DFT results

At the DFT-LDA level, AlGaLaY [Amm2, orthorhombic] shows a formation energy of -0.49 eV per atom.

According to LAK, Al4Ir5Zn [P4/mmm, tetragonal] (remark: doubtful: it includes the strain energy of another functional's geometry) has a formation energy of -0.96 eV per atom.

At the r2SCAN meta-GGA level, BSi2Zr6 [P-62m, hexagonal] shows a formation energy of -0.67 eV per atom.

According to DFT-LDA, Y2MoWO8 [C2] (remark: doubtful: it includes the strain energy of another functional's geometry) has a formation energy of -3.08 eV per atom.

According to SOGGA11, Al4AuCu [I422, tetragonal] has a formation energy of -0.27 eV per atom.

At the WC level, I2OSr2 [Ibam, orthorhombic] shows a formation energy of -2.50 eV per atom.

According to PET-MAD-S 1.6 (machine-learned potential), Ba2Zn [I4/mcm, tetragonal] has a formation energy of -0.10 eV per atom.

At the DFT (PBEsol) level, Hg4S2SnTe3 [Cm, monoclinic] shows a formation energy of -0.13 eV per atom.

At the DFT-LDA level, BCo2ScSi [I4mm, tetragonal] shows a formation energy of -0.79 eV per atom.

At the HSE06 hybrid DFT level, NRuW [Imma, orthorhombic] shows a formation energy of 0.11 eV per atom.

At the r2SCAN meta-GGA level, pyrite-type N2Si shows a formation energy of -0.63 eV per atom.

According to WC, GeMg3S4 [I-42m, tetragonal] has a formation energy of -1.04 eV per atom.